{"compound": "Ba3Nb2O18P4", "space_group": "No. 2", "system": "F_O, 2i, frac. coords. 0.23 0.57 0.6, growth conditions minimizing the defect's E_form", "method": "r2SCAN with HSE06 band edges", "remark": "further charges may be stable", "ΔEf(q = 0) with the Fermi energy at the VBM [eV]": 0.59}
{"compound": "Ac3Os2O10", "space_group": "C2/m", "method": "DFT-r2SCAN", "Vzz at the Os nucleus [×10²¹ V/m²]": 19.5, "Os quadrupolar asymmetry parameter ηQ": 0.78, "Os quadrupolar coupling magnitude [MHz]": 405, "max. NQR freq. (Os) [MHz]": 222}
{"compound": "NiCoMo", "space_group": "No. 44", "method": "r2SCAN + spin-orbit coupling", "Co orbital magnetic moment (spin quantization axis along c) [μB]": 0.074, "Ni orbital magnetic moment (spin quantization axis along c) [μB]": 0.009, "Co orbital moment for magnetization along [0.57 1 0] [μB]": 0.052, "Ni orbital moment for magnetization along [0.57 1 0] [μB]": 0.004}
{"compound": "CsOH·3H2O", "space_group": "No. 14", "system": "Ba_Cs", "method": "r2SCAN+rVV10 with HSE06 band edges", "unpaired-spin count for q = -1": 0.00}
{"compound": "Mg12Ce", "space_group": "No. 139", "method": "DFT-r2SCAN", "average Bader charge of Ce [e]": 1.10, "average Bader charge of Mg [e]": 0.58}
{"compound": "Ta6FeRu", "space_group": "I4/mmm", "method": "r2SCAN + spin-orbit coupling", "Ru orbital magnetic moment (spin quantization axis along c) [μB]": 0.012, "orbital magnetic moment of ruthenium with spins along the a axis [μB]": 0.010}
{"compound": "cubic pyrochlore Ta2Ca2O7", "method": "DFT-r2SCAN", "polaron effective mass m*p (electron) [m_0]": 1.5, "m_pol (holes) [m_0]": 8.4}
{"compound": "6H-perovskite Ir2Ba3LiO9", "method": "DFT-r2SCAN", "Li quadrupolar asymmetry parameter ηQ": 0.30, "Vzz at the Ir nucleus [×10²¹ V/m²]": 14.0, "Ir quadrupolar asymmetry parameter ηQ": 0.26}
{"compound": "RhMnAs", "space_group": "No. 189", "method": "r2SCAN + spin-orbit coupling", "magnetocrystalline anisotropy coefficient [MJ/m³]": -1.13, "magnetic anisotropy energy (MAE) [meV per magnetic atom]": -0.32}
{"compound": "Au2RhY", "space_group": "No. 123", "method": "DFT-r2SCAN", "Au quadrupolar coupling magnitude [MHz]": 167, "max. NQR freq. (Au) [MHz]": 95.8}
{"compound": "IrLi3O4", "space_group": "No. 12", "method": "DFT-r2SCAN", "Vzz at the Ir nucleus [×10²¹ V/m²]": 7.04, "Ir quadrupolar asymmetry parameter ηQ": 0.67, "Ir quadrupolar coupling magnitude [MHz]": 139, "max. NQR freq. (Ir) [MHz]": 74.4}
{"compound": "hexagonal CdSe (11-20)/In2O3 (100)", "method": "r2SCAN+rVV10", "W_sep [J m-2]": 0.91, "interface dipole potential [eV]": 0.00}
{"compound": "amorphous LaAlO3", "system": "Se on Al's site", "method": "DFT-HSE06", "remark": "this method missed its lab check; a learned potential made the glass; only 2 of 6 sites gave a value", "σ[ε_vert(+2→+1) − E_VBM] over sites [eV]": 0.19, "σ[ε_vert(+1→0) − E_VBM] over sites [eV]": 0.10}
{"compound": "amorphous Ga8Te71Se21", "method": "DFT-r2SCAN", "static relative permittivity εr": 25.358}
{"compound": "CoCN2", "space_group": "No. 194", "system": "temperature: 300 K", "method": "DFT-r2SCAN", "lattice thermal conductivity κL of an individual 100 nm crystallite along the a axis [W/(m·K)]": 6.8, "intragrain lattice thermal conductivity along b for a grain size of 100 nm [W/(m·K)]": 6.8, "lattice thermal conductivity κL of an individual 100 nm crystallite along the c axis [W/(m·K)]": 8.3}
{"compound": "ferroelectric orthorhombic HfO2", "system": "Zr_Hf, growth conditions giving the lowest defect formation energy", "method": "r2SCAN with HSE06 band edges", "remark": "further charges may be stable", "ΔEf(q = 0) with the Fermi energy at the VBM [eV]": 0.06, "ΔEf(q = -1) with the Fermi energy at the VBM [eV]": 5.58, "ΔEf(q = -2) with the Fermi energy at the VBM [eV]": 11.11, "ΔEf(q = -3) with the Fermi energy at the VBM [eV]": 16.57, "ΔEf(q = -4) with the Fermi energy at the VBM [eV]": 21.96}